Calculated properties

* Ge4SeS3 in P-1, no. 2, Cl-for-S substitution, atomically ordered alloy, substitution at the 2i Wyckoff site, 3 neighbouring Ge atoms, average site–Ge distance 2.44 Å: r2SCAN+rVV10 nearest-neighbour Cl–Ge distance, charge state +1 2.54 angstrom, Cl displacement from the ideal lattice site, charge state +1 0.09 angstrom, nearest-neighbour Cl–Ge distance, charge state -1 2.44 angstrom, Cl displacement from the ideal lattice site, charge state -1 0.44 angstrom